Computed values

[RPBE//r²SCAN+rVV10] LaF3(0001) surface, ligand transfer F* + MoO2Cl2 → Cl* + MoO2FCl, which hands Cl to a top La atom (originally bonded to 9 F), 1.33 nm² surface cell (remark: not checked against measurements): energy of the most strongly bound state found relative to the separated reactants = 0.03 eV
[ωB97M-V/SMD//B3LYP-D4] In(OH)2(H2O)-OGa(OH)2(H2O) cluster (model of an In-, Ga-, Zn- or Sn-based oxide such as IGZO or ITO) undergoing In-O bond cleavage by HF2⁻ in aqueous solution, 3 additional explicit waters, etchant concentration 1 mol/L, via initial coordination of the entering group to the metal (remark: this method missed its lab check; includes the metal's uptake of water; the metal may hold too few waters; forms with a further bridge, which can be much lower, were left out): E_elec(PC) rel. to isolated reactants = -142.9 kJ mol⁻¹
[ωB97M-V/SMD//B3LYP-D4] reaction of H3PO4 with InCl2(H2O)–AsH2 (model compound for InAs) that cleaves the In–As linkage in aqueous solution, 3 additional explicit waters, etchant concentration 1 mol/L, via initial coordination of the entering group to the metal (remark: this method missed its lab check; includes the metal's uptake of water; the metal may hold too few waters): Gibbs energy ΔG of the post-reactive complex relative to the reactants at infinite separation (25 °C) = 0.3 kJ mol⁻¹
[harmonic transition-state theory on RPBE//rev-vdW-DF2] splitting of surface-bound SiHI2 into adsorbed SiI2 and one hydrogen adatom on the silicon-terminated (110) face of Mo3Si precovered with 5.9 oxygen atoms per square nanometer, surface cell area 1.35 nm² (remark: the layer rearranges into a higher form than its reference, and a lower one may exist; an adsorbed state may be short-lived): log10 of the reverse reaction rate per site in s⁻¹ at unit coverages and 300 °C = 9.9
[DFT (PBEsol)] molybdenum (Mo) (Im-3m), solute Bi on the (110) surface, unreconstructed vicinal (5 4 -1) surface, steps along [1-11], terrace width 11.5 Å, one Bi per 8.1 Å of step length, Bi substituting for a surface-layer Mo atom at the foot of the step (remark: the guest largely left this site as it relaxed; converged only to about 0.04 eV): change in work function (Φ − Φ_clean) = 0.02 eV
[PBEsol on HSE06 geometries] zincblende SiGe, Si-site Ir, an ordered alloy, charge 0, spin 1/2, about C3v symmetry, nucleus: Si with 4 Ge at 2.40 Å, 7.78 Å from the atom with the most spin, mean of 3 alike: N↑ − N↓ in the atom's Voronoi cell = 0.012 electrons
[rev-vdW-DF2] SiH3 adsorbate on CoSi2(111) (Si termination) precovered with diisopropyl-diazabutadiene at 0.7 nm⁻², 1.49 nm² cell, iPr-dad: 1,4-diisopropyl-1,4-diazabutadiene (remark: this method missed its lab check on clean surfaces; the clean surface's cell may differ in width): ΔΔE_ads vs. clean surface (positive = weaker binding) = -0.10 eV
[r2SCAN meta-GGA] monoclinic HfO2 (P21/c), Sc on Hf's site next to Si on Hf's site, charge -1 (remark: such values missed their lab check, which had only other elements): initial-state Hf 4f core-level binding energy shift relative to the pristine crystal for an atom 3.7 Å from the defect center = -0.47 eV, initial-state Hf 4f core-level binding energy shift relative to the pristine crystal for an atom 4.3 Å from the defect center = -0.41 eV, initial-state Hf 4f core-level binding energy shift relative to the pristine crystal for an atom 4.4 Å from the defect center = -0.25 eV, initial-state Hf 4f core-level binding energy shift relative to the pristine crystal for an atom 4.9 Å from the defect center = -0.50 eV
[rev-vdW-DF2] gaseous Fe(C20H28) (C20H28 has SMILES CC(C)(C)C([c-]1cccc1)C([c-]1cccc1)C(C)(C)C), from the crystal with space group C2, 3 formula units per primitive cell, an ordered model of a disordered crystal: net dipole moment = 0.64 D, average Fe–C bond length = 2.020 Å
[r²SCAN+rVV10 with HSE06 band edges] zincblende aluminum antimonide, Al-site Ca, using elemental reference phases for the atomic chemical potentials (remark: not checked against measurements): formation energy (E_F = E_g/2) = 0.05 eV, equilibrium charge state for a mid-gap Fermi level = -1 e
[r2SCAN meta-GGA] C54 TiSi2 with Ta substituted on Si sites at the (113) twin boundary, ground-state site, one solute per 0.72 nm², lattice constants a < b < c: smallest Ta-Si spacing around the Ta solute = 2.65 Å, smallest Ta-Ti spacing around the Ta solute = 2.78 Å, Bader charge of the Ta solute = 0.67 e, Voronoi volume of the Ta solute = 15.7 Å³
[ωB97M-V//r²SCAN+rVV10] bare monoclinic ZrO2(001), etch step Br2(g) → Br (on 1 O) + Br (on 2 Zr), with the surface's O-Zr and Zr-O formed, and O-Zr and Zr-O parted (Br2 breaking its Br-Br bond), 1.07 nm² cell (remark: not checked against measurements; a higher saddle may lie on the way; the saddle covers only a later part of the step; the saddle may be that of another motion; the surface is metastable, as it has a lower form): ΔE‡ relative to the initial state = 0.17 eV, transition state energy with respect to the separated reactants = -1.46 eV